First-principles data

Crystal	System	Method	Remark	Absorption energy (O taken from gaseous H2O minus H2, negative if exothermic) [eV]	Energy relative to O on the surface [eV]
O in a subsurface interstitial site of stepped Rh(211)	O coverage of 1.4 atoms/nm², most favorable site at most 2.15 Å beneath the surface	RPBE on rescaled rev-vdW-DF2 geometries	the same calculation in rev-vdW-DF2 missed its lab check on pure metals	2.74	2.48